Calculated properties

GGA-PBE gives B3MnSiSm (space group Pbam) a V/N of 11.7 Å³ per atom. GGA-PBE gives BiKO6Zr2 (space group Pmm2) (+2.4% uniaxial strain along [010]) (remark: doubtful) a conduction-band effective mass of 1.33 m₀. r2SCAN meta-GGA gives Ac4Ge2HgLi (space group R-3m) (+3% uniaxial strain along [0001]) a cell parameter a of 5.538 Å, a c of 28.37 Å, a theoretical density of 8.336 g/cc, an average nearest-neighbor distance of 3.359 Å, a minimum distance from Ac to its nearest neighbors of 3.319 Å and a largest Ac–ligand distance in the first coordination shell of 3.961 Å. MS2 gives Hf2Se6Ta (space group P-3m1) (remark: doubtful: it includes the strain energy of another functional's geometry) an E_f of -1.14 eV/atom.